Simulation summary

formula  case  functional  remark  ⟨ECoN⟩ of In  average In–ligand distance in the first coordination shell [Å]  mean net atomic charge of In from Bader analysis [e]  minimum In–In separation [Å]  min. V_O–In spacing [Å]  mean Δ(bond vector) far from dopants [Å]
slab model of the monoclinic HfO2 (001) surface (P21/c, free-standing, 6 cation layers)  unpassivated slab, 2×1 in-plane supercell, 2 In in place of Hf and 1 missing O per 53 Å², dopants in the second cation plane  r2SCAN+rVV10  not checked against measurements  5.25  2.146  1.94  3.77  2.09  0.03
a free-standing (001) film of 6 cation layers cut from polar orthorhombic (Pca21) Hf0.5Zr0.5O2  polar axis c, Hf and Zr in alternate planes, 1×2 cell, with 2 × (OH⁻ added on the positive face and H⁺ added on the negative face), doped with 2 In for Hf and 1 O vacancy per 53 Å² cell, dopants in the outermost cation layer at the polarization's positive face  r2SCAN+rVV10  not checked against measurements; includes a lasting rearrangement of the host  4.7  2.128  1.92  3.61  2.20  0.01